[GGA-PBEsol] Ni₂Sn₂VY [R3m]: hole effective mass m_h* harmonically averaged over directions = 1.168 m_0
[HSE06+D3] Bi₂CdS₄ [R3̄m], +1.5% [11̄00] uniaxial strain, lateral dimensions fixed (remark: doubtful): hole effective mass m_h* harmonically averaged over directions = 0.492 m_0